- 2H-SnS₂, +1.2% shear strain between [1-100] and [11-20]: DFT (LDA) reciprocal of the direction-averaged inverse hole effective mass 1.105 m₀
- MoW₃Se₇Te [#156]: DFT (LDA) reciprocal of the direction-averaged inverse hole effective mass 1.313 m₀